Calculated properties

r2SCAN meta-GGA predicts that ScSnF5 (C2/c) has an electrons per atom (filled shells, Sc 3d) of 1.0, a band centre from the valence band top (filled shells, Sc 3d) of -4.49 eV, an electrons per atom (filled shells, Sn 5s) of 1.7, a band centre from the valence band top (filled shells, Sn 5s) of -2.79 eV, an electrons per atom (filled shells, Sn 5p) of 0.8 and a band centre from the valence band top (filled shells, Sn 5p) of -3.55 eV. r2SCAN meta-GGA gives orthorhombic intermetallic ScPdPtAg (Pmmm) an elastic constant (C44) of 81.2 GPa, an elastic constant (C55) of 60.9 GPa and an elastic constant (C66) of 94.1 GPa. r2SCAN meta-GGA predicts that tetragonal intermetallic Sr5Ag2Ga (I4/mcm) has an energy of formation of -0.27 eV/atom. r2SCAN+U predicts that triclinic strontium chromium oxide (Sr4Cr3O9) (P1) has an electron density of states mass of 16 m_e, an effective density of conduction states at 300 K of 1.5e+21 per cm³, a distance to the next conduction band of its spin of 0.05 eV, a hole mass of 23 m_e, a hole density of states mass of 7.5 m_e and an effective density of valence states at 300 K of 5.2e+20 per cm³. r2SCAN meta-GGA predicts that monoclinic lanthanum uranium plutonium nitride (La2UPuN6) (P2_1/c) has a volume of 15.2 Å³/atom. r2SCAN meta-GGA predicts that MgCo2P2 (I4/mmm) (remark: metallic, and in good metals electrons carry most of the heat) has a bulk over shear modulus of 2.00, a longitudinal sound speed of 6.94 km/s, a transverse sound speed of 3.80 km/s, a mean sound speed of 4.24 km/s, a Debye temperature of 541 K and a minimum lattice thermal conductivity of 1.5 W/(m K). r2SCAN meta-GGA predicts that orthorhombic intermetallic La3Rh3Ga (Cmcm) has a permittivity at 633 nm (ε1) of 1.3 and a permittivity at 633 nm (ε2) of 19. r2SCAN+rVV10 gives trigonal lithium lead bismuth chloride (LiPbBiCl6) (P-31c) a field gradient Vzz (Li) of -0.012 ×10²¹ V/m², a field gradient's asymmetry (Li) of 0.00, a quadrupole coupling size (Li) of 0.011 MHz, a highest NQR line (Li) of 0.006 MHz, a field gradient Vzz (Pb) of 0.25 ×10²¹ V/m² and a field gradient's asymmetry (Pb) of 0.00. r2SCAN meta-GGA gives Ti6Cr7 (R-3m) a calculated band gap of 0.00 eV. r2SCAN meta-GGA gives monoclinic intermetallic Ir2Ga (P2/m) a nearest neighbours (Ir–Ga) of 2.58 Å. r2SCAN+SOC gives orthorhombic Ac1 C2 Na1 O6 (Pmc2_1) a valence spin splitting of 0.00 meV and a conduction spin splitting of 0.00 meV. r2SCAN meta-GGA predicts that rhombohedral palladium copper selenide (Pd12Cu6Se) (R-3) has a states at the Fermi level of 0.83 per eV per atom. r2SCAN+rVV10 predicts that MgGeSe3 (P21/m) has an energy above hull of 92 meV/atom, a cohesive energy of 3.49 eV/atom and a density of 4.27 g/cm³. r2SCAN meta-GGA predicts that tetragonal nickel platinum antimonide (Ni12PtSb3) (P4/mmm) has a net moment of 0.12 μB/atom. r2SCAN meta-GGA gives tetragonal intermetallic Y2Pt4GaSn3 (P-4m2) an interband ε2 (0.5 eV) of 61, an interband ε2 (0.75 eV) of 36, an interband ε2 (1 eV) of 27, an interband ε2 (1.25 eV) of 21, an interband ε2 (1.5 eV) of 15 and an interband ε2 (2 eV) of 9.6. r2SCAN meta-GGA gives tetragonal C2 N1 Ti6 (P4_2/mnm) a states at the Fermi level per eV per atom of its element (Ti 3d) of 0.78, a states at the Fermi level per eV per atom of its element (C 2p) of 0.059 and a states at the Fermi level per eV per atom of its element (N 2p) of 0.037.